Computed values

OH-terminated amorphous Al2O3 (7.2 OH nm⁻²), surface O atom (bonded to H and Al, and to B of the adsorbate; 0.6 Å below the adsorbate-free surface's top heavy atom) beside intact adsorbed BMe3, surface coverage 0.90 nm⁻² by r2SCAN+rVV10 (remark: one small patch, and a learned potential made the glass; the surface is metastable, as it has a lower form) -> d_O-H 0.96 Å, d_O-Al 1.85 Å, length of the O-B bond to the adsorbed species 1.64 Å
α-cristobalite SiO2(101) surface with 4.9 single silanol groups per nm², surface O atom (bonded to H and Si, and to In of the adsorbate; donating an H bond to O; 0.1 Å below the adsorbate-free surface's top heavy atom) beside intact adsorbed InCl3, surface coverage 0.61 nm⁻² by r2SCAN+rVV10 -> d_O-H 0.98 Å, d_O-Si 1.68 Å, length of the O-In bond to the adsorbed species 2.21 Å, H···acceptor distance of the hydrogen bond donated to O 2.05 Å
hydroxylated m-HfO2(001) at a bridging OH coverage of 7.6 nm⁻², surface O atom (bonded to H and 2 Hf, and to Hf of the adsorbate; 0.1 Å above the adsorbate-free surface's top heavy atom) beside the adsorbed product of the step O-H* + HfCl4 → O-HfCl3* + HCl, surface coverage 0.95 nm⁻² by r2SCAN+rVV10 (remark: the product may have lower forms) -> d_O-H 0.97 Å, shortest O–Hf bond length 2.21 Å, length of the longest oxygen–hafnium bond 2.37 Å, length of the O-Hf bond to the adsorbed species 2.14 Å
OH-terminated amorphous InGaZnO4 (6.9 OH nm⁻²), surface O atom (bonded to H and In, and to Al of the adsorbate; 0.3 Å above the adsorbate-free surface's top heavy atom) beside the adsorbed product of the step O-AlMe2* + H2O → O-AlMe(OH)* + CH4 (earlier: AlMe3 monomer binds at O-H and loses Me as CH4), surface coverage 0.86 nm⁻² by r2SCAN+rVV10 (remark: one small patch, and a learned potential made the glass; the surface is metastable, as it has a lower form; the product may have lower forms) -> d_O-H 0.96 Å, d_O-In 2.18 Å, length of the O-Al bond to the adsorbed species 1.83 Å